Within r2SCAN+rVV10, GaAs(110) (F-43m) on top of InGaAs<sub>2</sub>(100) (P-4m2) [zincblende (110)], coincidence cell 3 is found to have a separation work of 0.92 J/m^2, a minimum atom–atom separation across the interface of 2.45 Å and an interface dipole Δ of -0.02 eV.

Within r2SCAN+rVV10, RbAu(100) (Pm-3m) on top of NiO(100) (Fm-3m) is found to have a separation work of 0.56 J/m^2, a closest atomic contact across the interface of 2.77 Å and an interface dipole Δ of 0.02 eV.

a film of ZrOs<sub>2</sub> on c-BN(001) was studied in DFT (r2SCAN), where its interface energy E<sub>int</sub> equals 3.33 J/m^2.

Within r2SCAN+rVV10, double-layer GaSnTe (remark: this method failed a lab check: work of separation) is found to have an interfacial work of separation of 0.241 J/m^2.

Within DFT (r2SCAN), amorphous Y0.8Ta0.2O1.03N0.44 on 4H-SiC (remark: a learned potential made the glass) is found to have a density of the dielectric of 5.762 g/cm^3 and a gate dielectric optical permittivity ε<sub>opt</sub> of 4.536.

Within r2SCAN+rVV10, C2/c Cu6Sn5(001) on F-43m LuNiSb(110) is found to have a closest atomic contact across the interface of 2.47 Å and an interface dipole Δ of 0.65 eV.

C2/m As2Te3(201) on P63cm YInO3(10-10) was studied in r2SCAN+rVV10 with HSE06 band edges, where its valence band offset ΔE<sub>v</sub> (positive if lower in the substrate) equals 1.40 eV and its conduction band offset ΔE<sub>c</sub> (positive if lower in the substrate) equals -1.51 eV.

P42/nmc ZrO2(001) on Pbca HfO2(010) was studied in r2SCAN+rVV10, where its separation work equals 3.76 J/m^2, its closest atomic contact across the interface equals 2.00 Å and its interface dipole Δ equals 0.00 eV.

P63/mmc Cr2AlC(0001) on I4/m Ga2Te5(121) was studied in r2SCAN+rVV10 (remark: this method failed a lab check: work of separation), where its separation work equals 2.94 J/m^2.

Within r2SCAN+rVV10 with HSE06 band edges, TmAu(110) (Pm-3m) on a Lu<sub>2</sub>O<sub>3</sub>(110) (Ia-3) substrate (remark: this method failed a lab check: a barrier's change between two metals on one substrate; 4f levels left out) is found to have an n-type SBH of 1.04 eV and a p-type SBH of 4.68 eV.

Within r2SCAN+rVV10, TiAl(101) deposited on YPO<sub>4</sub>(100) (remark: this method failed its lab check) is found to have an ideal work of separation (W<sub>sep</sub>) of 0.98 J/m^2, a W<sub>ad</sub> (capped at 2γ_metal) of 0.98 J/m^2 and a contact angle of 122 deg.

the Ga<sub>0.875</sub>Al<sub>0.125</sub>N/GaN heterojunction on ZnO(0001) was studied in HSE06 + spin-orbit coupling (remark: this method failed a lab check: barrier for holes), where its valence band offset ΔE<sub>v</sub> (positive if lower in the second layer) equals -0.073 eV.

Within r2SCAN+rVV10, K<sub>2</sub>PdCl<sub>4</sub>(111) (P4/mmm) on top of ScAlN<sub>2</sub>(010) (Pmc2<sub>1</sub>) [wurtzite (10-10)] is found to have a separation work of 1.32 J/m^2, a closest atomic contact across the interface of 2.03 Å and an interface dipole Δ of 0.87 eV.

Pm-3m VRh3(110) on R-3m Bi2Se3(0001) was studied in r2SCAN+rVV10 with HSE06 band edges (remark: this method failed a lab check: a barrier's change between two metals on one substrate), where its p-type SBH equals 0.76 eV.

Ti(0001)/single-layer PdS<sub>2</sub> was studied in r2SCAN+rVV10 (remark: the sheet didn't stay whole), where its unrelaxed work of separation W<sub>sep</sub> equals 7.402 J/m^2, its equilibrium interlayer distance d<sub>eq</sub> equals 1.453 Å, its contact work function equals 4.611 eV and its vacuum level shift on adding the 2D layer equals 0.785 eV.

Fm-3m Co2FeAl(110) on F-43m AlAs(110) was studied in r2SCAN+rVV10 (remark: this method failed a lab check: work of separation), where its separation work equals 2.44 J/m^2.

GaN/Al0.5625Ga0.4375N on Al0.8125Ga0.1875N(0001) was studied in HSE06 + spin-orbit coupling (remark: this method failed a lab check: barrier for holes), where its valence band offset ΔE<sub>v</sub> (positive if lower in the second layer) equals 0.519 eV.

Cr<sub>3</sub>Si(100) (Pm-3n) on a ZnP<sub>2</sub>(001) (P4<sub>3</sub>2<sub>1</sub>2) substrate was studied in r2SCAN+rVV10 with HSE06 band edges (remark: this method failed a lab check: a barrier's change between two metals on one substrate), where its n-type SBH equals 0.96 eV and its p-type SBH equals 1.16 eV.

LaAlO<sub>3</sub>(110) (Pm-3m) on top of TaC(100) (Fm-3m) was studied in r2SCAN+rVV10 (remark: an idealized interface; this method failed its lab check), where its high-frequency (clamped-ion) inverse interface capacitance equals 0.2 m²/F and its ΔEOT (frozen ions) equals 0.1 Å.

Within r2SCAN+rVV10, Pd<sub>4</sub>S(110) (P-42<sub>1</sub>c) on top of SrGeO<sub>3</sub>(11-1) (C2/c) is found to have a closest atomic contact across the interface of 2.15 Å and an interface dipole Δ of 0.49 eV.

the Y<sub>0.5</sub>La<sub>0.5</sub>ScO<sub>3</sub>/BiLuO<sub>3</sub> heterojunction on SrZr<sub>0.75</sub>Ti<sub>0.25</sub>O<sub>3</sub>(001) was studied in a dielectric-dependent hybrid + spin-orbit coupling (remark: this method failed a lab check: barrier for electrons), where its conduction band offset ΔE<sub>c</sub> (positive if lower in the first layer) equals -1.572 eV.

ZrO<sub>2</sub> with a crystalline RhRu overlayer was studied in DFT (r2SCAN) (remark: a learned potential made the glass; this method failed its lab check), where its effective work function equals 4.776 eV.

Within DFT (r2SCAN), amorphous Y2O3 on InGaP2 (remark: a learned potential made the glass; this method failed its lab check) is found to have a density of the dielectric of 4.997 g/cm^3 and a gate dielectric optical permittivity ε<sub>opt</sub> of 3.810.

Within r2SCAN+rVV10, La(111) on ZnGa2O4(001) (spinel structure) is found to have an interlayer distance at the interface of 1.65 Å.